We ran scalar-relativistic r²SCAN on an isolated pair of neutral Al and Cu atoms (lowest electronic state found, spin-unrestricted) and found that its expectation value of the S² operator with the atoms 0.5 Å apart is 2.01, its expectation value of the S² operator with the atoms 0.6 Å apart is 2.01, its expectation value of the S² operator with the atoms 0.7 Å apart is 6.00, its expectation value of the S² operator with the atoms 0.8 Å apart is 2.59, its expectation value of the S² operator with the atoms 0.9 Å apart is 2.09 and its expectation value of the S² operator with the atoms 1 Å apart is 2.01.
When the gas-phase ion-pair formation e⁻ + AsH2(OMe) → AsH(OMe)⁺ + H⁻ + e⁻ is calculated with B2GP-PLYP-D3(BJ)//ωB97X-D3(BJ) (remark: not checked against measurements), the thermochemical threshold at 0 K is 10.24 eV.
We ran rev-vdW-DF2 on dissociation of adsorbed Mo((CH3)3CN) into Mo* and (CH3)3CN* on Mo(321) (remark: this method puts whole depositions too far uphill) and found that its energy of reaction with all species adsorbed separately is 0.09 eV.
We ran one-shot HSE06 on r²SCAN+rVV10 orbitals and geometries on an isolated slab with 5 metal-atom layers built from bulk P42/nmc ZrO2 in the (101) orientation (indexing cell 3.6 Å × 3.6 Å × 5.2 Å, H2O uptake of 3 per 45 Å² per side) (remark: not checked against measurements) and found that its E − E_ref (ref.: bulk monoclinic P21/c with isolated H2O at 0 K) is 104.2 meV per cation and its parent-crystal ΔE vs. bulk monoclinic (P21/c) is 96.6 meV per cation.